Calculated properties

- rhombohedral Ru₄GeC₃ (R3m): PBEsol atomic volume 12 A^3/atom
- cubic Mg₃SnO (Pm3̄m): LDA atomic volume 16 A^3/atom